r2SCAN run on amorphous Hf63Ti37 oxide (remark: a learned potential made the glass) finished: static dielectric constant = 22.1
r2SCAN+rVV10 run on amorphous Si0.71Ca0.29O0.51N0.8 (remark: a learned potential made the glass) finished: density = 2.910 g/cm³, Young's modulus = 139 GPa, mean coordination of the cations = 4.65, mean bond length = 2.013 Å, formation energy = -1.94 eV/atom
r2SCAN with HSE06's shift run on amorphous Hf49La40Ti11 oxide (remark: a learned potential made the glass) finished: calculated Tauc gap = 4.74 eV, refractive index at 633 nm = 2.088
r2SCAN+rVV10 run on amorphous Se55Ag24Si21 (remark: a learned potential made the glass) finished: density = 5.054 g/cm³, Young's modulus = 28.8 GPa, mean coordination = 3.64, mean bond length = 2.530 Å, formation energy = -0.267 eV/atom
r2SCAN run on amorphous Ta2O5-Nb2O5-HfO2 (molar ratio 42:26.1:31.9) (remark: a learned potential made the glass) finished: static dielectric constant = 19.3
r2SCAN+rVV10 run on amorphous SiO2-CaO-P2O5 (molar ratio 76.4:18.8:4.7) (remark: a learned potential made the glass) finished: density = 2.444 g/cm³, Young's modulus = 62.2 GPa, mean coordination of the cations = 4.33, mean bond length = 1.794 Å, formation energy = -2.99 eV/atom
r2SCAN with HSE06's shift run on amorphous ZrO2-TiO2 (27 mol% TiO2, balance ZrO2) (remark: a learned potential made the glass) finished: calculated Tauc gap = 4.37 eV, refractive index at 633 nm = 2.253
r2SCAN+rVV10 run on amorphous HfO2-doped GeO2 (20 mol% HfO2) (remark: a learned potential made the glass) finished: density = 4.712 g/cm³, Young's modulus = 59.4 GPa, mean coordination of the cations = 4.45, mean bond length = 1.837 Å, formation energy = -2.10 eV/atom
r2SCAN with HSE06's shift run on amorphous Ge44Si21Te23Se12 (remark: a learned potential made the glass; this method failed a lab check: Tauc gap, between like materials) finished: calculated Tauc gap = 0.677 eV
r2SCAN run on amorphous TiO2-PbO-TeO2 (molar ratio 44:15:41) (remark: a learned potential made the glass) finished: static dielectric constant = 25.9
r2SCAN with HSE06's shift run on amorphous As40Ge22Se38 (remark: a learned potential made the glass) finished: refractive index at 1550 nm = 3.170
r2SCAN run on amorphous B10Co70Ga20 (remark: a learned potential made the glass) finished: density = 8.443 g/cm³, mean coordination = 12.2, mean bond length = 2.494 Å, formation energy = 0.0253 eV/atom
r2SCAN run on amorphous SnO2-Ga2O3-In2O3 (15.8 mol% Ga2O3 and 10.8 mol% In2O3, balance SnO2) (remark: a learned potential made the glass) finished: static dielectric constant = 13.8
r2SCAN run on amorphous TiO2-doped HfO2 (24 mol% TiO2) (remark: a learned potential made the glass) finished: static dielectric constant = 20.4
r2SCAN with HSE06's shift run on amorphous Te51Sb25Ge12Se12 (remark: a learned potential made the glass; this method failed a lab check: Tauc gap, between like materials) finished: calculated Tauc gap = 0.695 eV
r2SCAN with HSE06's shift run on amorphous In20Ge16Te64 (remark: a learned potential made the glass) finished: refractive index at 1550 nm = 4.207